{"formula": "TaLaBa₂O₆", "sg": "R3̄, No. 148", "case": "Ce(Ba) defect, 12.5% Ce-doped", "xc": "HISS", "remark": "doubtful", "calculated largest energy gap near the Fermi level [eV]": 3.726, "total magnetization of the cell [μB]": 2}
{"formula": "Al₃Ga₃In₂N₈", "sg": "R3m, No. 160", "case": "C(N) defect (site 1 of 8), 12.5% C-doped", "xc": "LDA", "calculated energy separation between the highest filled and lowest empty states [eV]": 0.000}
{"formula": "BiAgSr₂", "sg": "Fm3̄m, No. 225", "case": "(1 1 0) slab, 8.4 Å slab", "xc": "TM", "remark": "doubtful: it includes the strain energy of another functional's geometry", "surface formation energy [J m⁻²]": 0.63}
{"formula": "HfZr2", "sg": "P6/mmm", "case": "(10-10) surface, 4.3 Å film", "xc": "HISS", "DOS near EF (about ±0.2 eV) [states/eV per atom]": 0.853}